Calculated properties

PBEsol predicts that magnesium mercury sulfide (MgHgS$_{2}$) (Pmn2$_{1}$) has a transverse sound velocity v$_{t}$ of the polycrystalline aggregate of 1.827 km s⁻¹ and a Debye temperature (elastic) of 218.7 K. LDA predicts that TeBr$_{3}$ (Cm) (at 1 GPa) has a V/N of 29.2 Å³/atom. r2SCAN predicts that η-Mn3N2 (I4/mmm) (+3% biaxial strain in the (001) plane, other dimensions held) has a calculated E$_{g}$ of 0.00 eV. PBEsol gives cesium rubidium copper antimonide (Cs$_{3}$Rb$_{2}$CuSb$_{2}$) (R$\bar{3}$m) a V/N of 40.3 Å³/atom. r2SCAN predicts that huanzalaite (magnesium tungstate) (-0.8% biaxial strain in the (001) plane) has a strain energy of 1.208 meV/atom and a mean in-plane stress (negative in compression) of -2.246 GPa. vdW-DF-C09 predicts that OsAsSb (Pmn2$_{1}$) has a V/N of 19.5 Å³/atom. PET-OMAD-S (machine-learned potential) gives zirconium vanadium boride (Zr$_{2}$VB$_{4}$) (Immm) (-2.4% biaxial strain in the (001) plane) a lowest optical-branch frequency at the BZ center (negative for an imaginary mode) of 203.5 cm⁻¹. rev-vdW-DF2 gives Ta$_{2}$WC$_{2}$Si (I4mm) (remark: doubtful: it includes the strain energy of another functional's geometry) an E$_{f}$ of -0.22 eV atom⁻¹. PBEsol predicts that K2NaYI6 (R3) has a hole conductivity effective mass (directional harmonic mean) of 0.762 m0, a modulus of rigidity (Hill average) of 4.36 GPa, an E$_{Hill}$ of 11.77 GPa, an elastic constant C$_{11}$ of 20.67 GPa and an elastic constant C$_{12}$ of 13.02 GPa. PET-MAD-S 1.6+D3(BJ) (machine-learned potential) gives In$_{4}$GeSb$_{2}$S (I$\bar{4}$2m) a V/N of 30.7 Å³/atom. MACE-MPA-0 (machine-learned potential) predicts that Pb4SnSe2Te3 (R3m) has a B$_{0}$ of 40 GPa. PBEsol predicts that W$_{3}$GeSi$_{2}$ (P4/mmm) has a product of resistivity and electron mean free path along the c direction of 8.186 10⁻¹⁶ Ω m².